{"compound": "NbTaZr2Ge2", "space_group": "Immm", "method": "PET-OMAD-S (machine-learned potential)", "B0 [GPa]": 141}
{"compound": "CdSe (cadmium selenide)", "space_group": "P6_3/mmc", "method": "PET-OMat-S (machine-learned potential)", "B0 [GPa]": 60, "expt.": "CdSe (wurtzite, P63mc): bulk modulus 53.7 GPa"}
{"compound": "Ni2Co5Cu", "space_group": "Cmmm", "method": "PET-OMat-S (machine-learned potential)", "B0 [GPa]": 186}
{"compound": "NbBaP2O8", "space_group": "P-3m1", "method": "SevenNet-0 (machine-learned potential)", "B0 [GPa]": 64}